Computed values

At the DFT-PBEsol level, beta1-Cu3Al (P = 15 GPa) shows an electronic DOS in a window of about ±0.2 eV centered on the Fermi energy of 0.255 states/eV per atom, an average vF of 11.89 10⁵ m/s, a free-carrier plasma energy averaged over all directions of 9.416 eV and a mean ρ0 × λ over crystal directions of 6.743 10⁻¹⁶ Ω m².

At the DFT-PBE level, Hf2ZrTaN4 (I-4m2, #119) shows an electronic DOS in a window of about ±0.2 eV centered on the Fermi energy of 0.350 states/eV per atom.

According to DFT-PBEsol, iridium disulfide (IrS2) (P4_2/mnm, #136) has an electronic DOS in a window of about ±0.2 eV centered on the Fermi energy of 0.913 states/eV per atom.

At the DFT (LDA) level, B2 AuLu (Pm-3m) shows an electronic DOS in a window of about ±0.2 eV centered on the Fermi energy of 0.469 states/eV per atom and an average vF of 7.280 10⁵ m/s.

According to DFT-PBEsol, TiRhAl2 (P3m1, #156) has an electronic DOS in a window of about ±0.2 eV centered on the Fermi energy of 0.954 states/eV per atom, an average vF of 2.081 10⁵ m/s, a Hill shear modulus of 59.64 GPa, a VRH-averaged elastic modulus E of 154.3 GPa, a stiffness matrix element C11 of 181.4 GPa and a stiffness matrix element C12 of 67.15 GPa.

At the DFT (LDA) level, hcp Cd (P63/mmc) (at 4 GPa) shows an electronic DOS in a window of about ±0.2 eV centered on the Fermi energy of 0.235 states/eV per atom and an average vF of 12.80 10⁵ m/s.

According to DFT-PBEsol, IrCuAl2 (P4/mmm) (on the lattice of NiCuAl2) has an electronic DOS in a window of about ±0.2 eV centered on the Fermi energy of 0.242 states/eV per atom, an average vF of 7.593 10⁵ m/s, a free-carrier plasma energy averaged over all directions of 5.889 eV, an ab-plane unscreened plasma frequency of 5.265 eV, a Drude plasma energy ħω_p along the c axis of 6.971 eV and a mean ρ0 × λ over crystal directions of 12.12 10⁻¹⁶ Ω m².

At the WC level, bct Sn (I4/mmm) shows an electronic DOS in a window of about ±0.2 eV centered on the Fermi energy of 0.532 states/eV per atom, an average vF of 15.41 10⁵ m/s, a free-carrier plasma energy averaged over all directions of 11.43 eV, an ab-plane unscreened plasma frequency of 11.67 eV, a Drude plasma energy ħω_p along the c axis of 10.92 eV and a mean ρ0 × λ over crystal directions of 5.974 10⁻¹⁶ Ω m².

According to DFT-PBEsol, B2 cobalt aluminide (Pm-3m, #221) (P = 5 GPa) has an electronic DOS in a window of about ±0.2 eV centered on the Fermi energy of 0.398 states/eV per atom, an average vF of 3.316 10⁵ m/s, a free-carrier plasma energy averaged over all directions of 4.084 eV and a mean ρ0 × λ over crystal directions of 16.97 10⁻¹⁶ Ω m².

According to DFT-PBE, WMoN (I4_1md, #109) has an electronic DOS in a window of about ±0.2 eV centered on the Fermi energy of 0.632 states/eV per atom.

At the DFT-r2SCAN level, AlB2-type vanadium diboride shows an electronic DOS in a window of about ±0.2 eV centered on the Fermi energy of 0.380 states/eV per atom and an average vF of 5.062 10⁵ m/s.

According to RPBE, Ti2TaAl5 (P4/mmm) has an electronic DOS in a window of about ±0.2 eV centered on the Fermi energy of 0.529 states/eV per atom.